Relaxed structures from a DFT study of I2 adsorbed on Ni/Si-terminated NiSi(111) precovered with 13.0 O per nm²

They can include metastable forms and reference structures, such as a clean host or a free molecule. Learned potentials proposed many of the starting structures, and made any amorphous part.

A slab (I2Ni42O15Si48), relaxed in rev-vdW-DF2 with the first 51 atoms held:
107
Lattice="12.2077 0 0 -3.6401 9.4845 0 0 0 27.5" pbc="T T F"
Si 10.925 0.632 6
Si 5.643 3.794 6
Si 0.36 6.955 6
Ni 10.224 2.833 6.214
Ni 4.942 5.995 6.214
Ni -0.341 9.156 6.214
Si 5.426 0.475 6.349
Si 0.144 3.637 6.349
Si 7.069 6.798 6.349
Si 1.746 1.488 6.425
Si 8.671 4.65 6.425
Si 3.389 7.811 6.425
Ni 3.874 2.291 6.56
Ni -1.409 5.453 6.56
Ni 5.516 8.614 6.56
Si 8.455 1.331 6.774
Si 3.172 4.492 6.774
Si -2.11 7.654 6.774
Ni 6.365 2.25 7.511
Ni 1.083 5.412 7.511
Ni 8.008 8.573 7.511
Ni -0.119 1.743 7.78
Ni 6.806 4.905 7.78
Ni 1.523 8.066 7.78
Si 9.998 2.662 8.517
Si 4.716 5.824 8.517
Si -0.567 8.985 8.517
Ni 2.372 1.702 8.731
Ni 9.297 4.863 8.731
Ni 4.015 8.025 8.731
Si 6.102 0.357 8.942
Si 4.499 2.505 8.866
Si 0.82 3.518 8.942
Si -0.783 5.667 8.866
Si 7.745 6.68 8.942
Si 6.142 8.828 8.866
Ni 8.229 1.16 9.077
Ni 2.947 4.321 9.077
Ni -2.336 7.483 9.077
Si 0.603 0.2 9.291
Si 7.528 3.361 9.291
Si 2.246 6.522 9.291
Ni 10.721 1.119 10.028
Ni 5.438 4.28 10.028
Ni 0.156 7.441 10.028
Ni 4.236 0.612 10.296
Ni -1.046 3.773 10.296
Ni 5.879 6.934 10.296
Si 2.147 1.531 11.033
Si 9.072 4.692 11.033
Si 3.789 7.854 11.033
Ni 6.704 0.556 11.229
Ni 1.431 3.709 11.158
Si 5.236 2.376 11.297
Si 3.599 4.654 11.375
Si -0.1 5.499 11.392
Si 8.851 1.452 11.485
Ni 7.366 3.193 11.539
Si -1.741 7.661 11.483
Si 6.767 8.643 11.463
Ni 2.016 6.295 11.62
Ni 8.284 6.884 11.556
Ni -3.258 9.438 11.567
Si -0.244 2.257 11.802
Si 1.301 8.595 11.821
Si 6.627 5.433 11.87
Ni 4.612 6.361 12.479
Ni 2.783 0.045 12.566
Ni 9.964 3.168 12.581
Ni -1.93 5.637 12.664
Ni 4.833 9.022 12.726
Ni 3.162 2.87 12.781
Ni 5.367 3.939 12.877
Ni 0.002 7.163 12.941
Ni 10.593 0.812 12.975
Ni 4.942 1.122 13.106
Si 1.627 4.538 13.314
Si 0.759 0.004 13.809
Si 2.905 9.276 13.828
Si 8.051 6.831 13.91
Ni -0.065 2.238 14.025
Si 7.001 3.99 14.495
O 0.445 4.169 14.46
O 2.478 7.766 14.497
Si 2.999 1.465 14.613
Si -1.277 4.417 14.552
Si 3.803 6.718 14.578
O -2.791 7.843 14.565
O 7.897 5.384 14.704
O 7.076 7.89 14.685
Si 9.489 2.054 14.751
O 7.957 2.696 14.84
Si 5.645 8.678 14.786
Ni 0.589 9.091 14.785
Si 4.204 3.876 14.93
Si -1.197 7.139 14.859
O 1.374 1.036 15.016
O 3.37 5.282 15.302
O 9.446 0.626 15.614
O 10.489 3.123 15.554
O 5.741 3.989 15.589
O -1.494 5.696 15.588
O 4.761 7.564 15.642
O 3.409 2.647 15.72
O -0.514 8.104 15.947
I 1.346 9.438 17.29
I 6.901 1.599 18.314

A slab (I2Ni42O15Si48), relaxed in rev-vdW-DF2 with the first 51 atoms held:
107
Lattice="12.2077 0 0 -3.6401 9.4845 0 0 0 27.5" pbc="T T F"
Si 10.925 0.632 6
Si 5.643 3.794 6
Si 0.36 6.955 6
Ni 10.224 2.833 6.214
Ni 4.942 5.995 6.214
Ni -0.341 9.156 6.214
Si 5.426 0.475 6.349
Si 0.144 3.637 6.349
Si 7.069 6.798 6.349
Si 1.746 1.488 6.425
Si 8.671 4.65 6.425
Si 3.389 7.811 6.425
Ni 3.874 2.291 6.56
Ni -1.409 5.453 6.56
Ni 5.516 8.614 6.56
Si 8.455 1.331 6.774
Si 3.172 4.492 6.774
Si -2.11 7.654 6.774
Ni 6.365 2.25 7.511
Ni 1.083 5.412 7.511
Ni 8.008 8.573 7.511
Ni -0.119 1.743 7.78
Ni 6.806 4.905 7.78
Ni 1.523 8.066 7.78
Si 9.998 2.662 8.517
Si 4.716 5.824 8.517
Si -0.567 8.985 8.517
Ni 2.372 1.702 8.731
Ni 9.297 4.863 8.731
Ni 4.015 8.025 8.731
Si 6.102 0.357 8.942
Si 4.499 2.505 8.866
Si 0.82 3.518 8.942
Si -0.783 5.667 8.866
Si 7.745 6.68 8.942
Si 6.142 8.828 8.866
Ni 8.229 1.16 9.077
Ni 2.947 4.321 9.077
Ni -2.336 7.483 9.077
Si 0.603 0.2 9.291
Si 7.528 3.361 9.291
Si 2.246 6.522 9.291
Ni 10.721 1.119 10.028
Ni 5.438 4.28 10.028
Ni 0.156 7.441 10.028
Ni 4.236 0.612 10.296
Ni -1.046 3.773 10.296
Ni 5.879 6.934 10.296
Si 2.147 1.531 11.033
Si 9.072 4.692 11.033
Si 3.789 7.854 11.033
Ni 8.343 6.893 11.208
Ni 6.666 0.518 11.287
Ni 1.411 3.716 11.338
Si -0.04 5.494 11.273
Si 6.84 8.754 11.332
Si 8.826 1.423 11.419
Si 3.584 4.501 11.449
Si 5.245 2.293 11.45
Ni 7.352 3.251 11.483
Si -1.731 7.593 11.515
Ni 2.087 6.296 11.604
Ni -3.201 9.449 11.566
Si -0.341 2.211 11.917
Si 1.27 8.613 11.937
Si 6.727 5.481 11.98
Ni 4.578 6.295 12.377
Ni 9.839 3.089 12.525
Ni -0.842 9.432 12.535
Ni -1.828 5.516 12.616
Ni 3.319 2.58 12.66
Ni 4.859 9.075 12.712
Ni 5.437 3.903 12.931
Ni 0.111 6.952 12.955
Ni 10.841 0.527 13.211
Ni 6.573 7.475 13.154
Ni 7.559 1.944 13.437
Si 1.4 4.921 13.519
Si 6.337 0.142 13.813
Si -2.943 9.182 13.857
Si 3.72 6.755 14.346
Si -1.268 3.908 14.47
O 0.434 3.947 14.458
O 2.659 8.047 14.519
Ni 0.641 8.942 14.508
Si 2.853 1.248 14.552
O -2.84 7.495 14.647
Si 4 3.739 14.714
Si -1.254 6.683 14.744
O 2.898 5.19 14.755
Si 7.784 6.735 14.817
O 1.357 0.664 15.041
Si 6.95 3.699 15.041
O 7.793 5.148 15.161
Si 8.892 1.83 15.261
O 10.384 2.586 15.338
Si 5.86 8.306 15.269
O 3.133 2.582 15.532
O -1.606 5.243 15.453
O 5.387 4.004 15.614
O 4.71 7.14 15.612
O -0.315 7.648 15.617
O 9.124 0.305 15.89
O 7.802 2.748 16.139
O 7.2 7.688 16.051
I 0.734 9.339 17.201
I 5.493 1.828 18.716

A slab (I2Ni42O15Si48), relaxed in rev-vdW-DF2 with the first 51 atoms held:
107
Lattice="12.2077 0 0 -3.6401 9.4845 0 0 0 27.5" pbc="T T F"
Si 10.925 0.632 6
Si 5.643 3.794 6
Si 0.36 6.955 6
Ni 10.224 2.833 6.214
Ni 4.942 5.995 6.214
Ni -0.341 9.156 6.214
Si 5.426 0.475 6.349
Si 0.144 3.637 6.349
Si 7.069 6.798 6.349
Si 1.746 1.488 6.425
Si 8.671 4.65 6.425
Si 3.389 7.811 6.425
Ni 3.874 2.291 6.56
Ni -1.409 5.453 6.56
Ni 5.516 8.614 6.56
Si 8.455 1.331 6.774
Si 3.172 4.492 6.774
Si -2.11 7.654 6.774
Ni 6.365 2.25 7.511
Ni 1.083 5.412 7.511
Ni 8.008 8.573 7.511
Ni -0.119 1.743 7.78
Ni 6.806 4.905 7.78
Ni 1.523 8.066 7.78
Si 9.998 2.662 8.517
Si 4.716 5.824 8.517
Si -0.567 8.985 8.517
Ni 2.372 1.702 8.731
Ni 9.297 4.863 8.731
Ni 4.015 8.025 8.731
Si 6.102 0.357 8.942
Si 4.499 2.505 8.866
Si 0.82 3.518 8.942
Si -0.783 5.667 8.866
Si 7.745 6.68 8.942
Si 6.142 8.828 8.866
Ni 8.229 1.16 9.077
Ni 2.947 4.321 9.077
Ni -2.336 7.483 9.077
Si 0.603 0.2 9.291
Si 7.528 3.361 9.291
Si 2.246 6.522 9.291
Ni 10.721 1.119 10.028
Ni 5.438 4.28 10.028
Ni 0.156 7.441 10.028
Ni 4.236 0.612 10.296
Ni -1.046 3.773 10.296
Ni 5.879 6.934 10.296
Si 2.147 1.531 11.033
Si 9.072 4.692 11.033
Si 3.789 7.854 11.033
Ni 1.397 3.672 11.22
Ni 8.328 6.887 11.214
Si 8.803 1.338 11.384
Si 5.293 2.293 11.411
Si -1.736 7.619 11.372
Si 6.924 8.741 11.424
Ni -3.188 9.424 11.444
Ni 6.663 0.492 11.541
Si 3.531 4.481 11.485
Si -0.024 5.5 11.471
Ni 7.376 3.193 11.601
Ni 2.08 6.337 11.619
Si -0.264 2.105 11.923
Si 6.673 5.461 11.901
Si 1.181 8.522 11.923
Ni 9.83 3.031 12.435
Ni 4.537 6.288 12.461
Ni -0.872 9.439 12.518
Ni 3.355 2.461 12.647
Ni 5.016 8.892 12.553
Ni -1.853 5.728 12.684
Ni 5.207 3.9 12.927
Ni 6.841 7.663 13.398
Ni 0.527 6.153 13.622
Ni 0 0.462 13.746
Si 8.358 3.956 13.847
Si -1.237 7.643 13.827
Si 6.756 0.207 13.926
Si 2.787 6.505 13.952
Si 1.866 1.624 14.225
Ni 6.341 5.506 14.202
Ni 0.752 8.488 14.21
Si 10.757 2.281 14.275
O 9.222 5.36 14.339
O 2.827 8.116 14.492
O 5.528 0.956 14.749
Si 4.328 2.096 14.74
O 1.585 3.212 14.737
O 8.128 0.612 14.763
Si 0.438 4.368 14.787
Si 8.401 6.769 14.84
O -2.546 7.869 14.836
O 7.204 3.747 14.928
Si 5.866 9.158 14.88
O 10.604 0.918 15.222
O -0.873 3.468 15.259
O 3.232 5.591 15.266
O 3.025 1.196 15.353
Si 4.684 4.87 15.583
O 4.528 3.274 15.878
Si 6.277 6.692 16.168
O 5.702 8.232 16.241
O 7.91 6.693 16.441
I 0.353 7.096 16.508
O 5.303 5.629 16.959
I 0.212 8.991 18.633

A slab (Ni42O15Si48), relaxed in rev-vdW-DF2 with the first 51 atoms held:
105
Lattice="12.2077 0 0 -3.6401 9.4845 0 0 0 27.5" pbc="T T F"
Si 10.925 0.632 6
Si 5.643 3.794 6
Si 0.36 6.955 6
Ni 10.224 2.833 6.214
Ni 4.942 5.995 6.214
Ni -0.341 9.156 6.214
Si 5.426 0.475 6.349
Si 0.144 3.637 6.349
Si 7.069 6.798 6.349
Si 1.746 1.488 6.425
Si 8.671 4.65 6.425
Si 3.389 7.811 6.425
Ni 3.874 2.291 6.56
Ni -1.409 5.453 6.56
Ni 5.516 8.614 6.56
Si 8.455 1.331 6.774
Si 3.172 4.492 6.774
Si -2.11 7.654 6.774
Ni 6.365 2.25 7.511
Ni 1.083 5.412 7.511
Ni 8.008 8.573 7.511
Ni -0.119 1.743 7.78
Ni 6.806 4.905 7.78
Ni 1.523 8.066 7.78
Si 9.998 2.662 8.517
Si 4.716 5.824 8.517
Si -0.567 8.985 8.517
Ni 2.372 1.702 8.731
Ni 9.297 4.863 8.731
Ni 4.015 8.025 8.731
Si 6.102 0.357 8.942
Si 4.499 2.505 8.866
Si 0.82 3.518 8.942
Si -0.783 5.667 8.866
Si 7.745 6.68 8.942
Si 6.142 8.828 8.866
Ni 8.229 1.16 9.077
Ni 2.947 4.321 9.077
Ni -2.336 7.483 9.077
Si 0.603 0.2 9.291
Si 7.528 3.361 9.291
Si 2.246 6.522 9.291
Ni 10.721 1.119 10.028
Ni 5.438 4.28 10.028
Ni 0.156 7.441 10.028
Ni 4.236 0.612 10.296
Ni -1.046 3.773 10.296
Ni 5.879 6.934 10.296
Si 2.147 1.531 11.033
Si 9.072 4.692 11.033
Si 3.789 7.854 11.033
Ni 8.342 6.892 11.207
Ni 6.678 0.527 11.264
Ni 1.41 3.71 11.324
Si -0.048 5.484 11.277
Si 6.839 8.753 11.328
Si 8.833 1.425 11.429
Si 3.592 4.516 11.443
Si 5.238 2.292 11.459
Ni 7.349 3.249 11.482
Si -1.733 7.593 11.514
Ni 2.088 6.294 11.608
Ni -3.204 9.453 11.561
Si -0.353 2.213 11.921
Si 1.281 8.627 11.947
Si 6.722 5.48 11.977
Ni 4.571 6.309 12.398
Ni 9.829 3.097 12.546
Ni -0.848 9.445 12.515
Ni -1.843 5.522 12.63
Ni 3.299 2.616 12.671
Ni 4.846 9.072 12.719
Ni 5.441 3.904 12.935
Ni 0.1 6.944 12.921
Ni 6.576 7.473 13.147
Ni 10.835 0.521 13.208
Ni 7.56 1.952 13.447
Si 1.457 4.888 13.509
Si 6.356 0.126 13.821
Si -2.937 9.208 13.853
Si 3.723 6.766 14.385
Ni 0.639 8.903 14.373
Si 2.877 1.252 14.533
Si -1.246 3.995 14.49
O 0.454 3.969 14.459
O -2.818 7.53 14.627
O 2.652 8.053 14.583
Si 4.026 3.72 14.741
O 2.929 5.175 14.787
Si -1.191 6.788 14.776
Si 7.816 6.753 14.803
O 1.372 0.704 15.019
Si 6.977 3.721 15.045
O 7.838 5.163 15.146
Si 8.928 1.877 15.261
Si 5.889 8.333 15.261
O 10.391 2.68 15.353
O -1.527 5.34 15.479
O 3.246 2.509 15.58
O 5.419 4.042 15.609
O 4.739 7.174 15.623
O -0.311 7.845 15.602
O 9.188 0.348 15.867
O 7.231 7.708 16.033
O 7.813 2.76 16.142
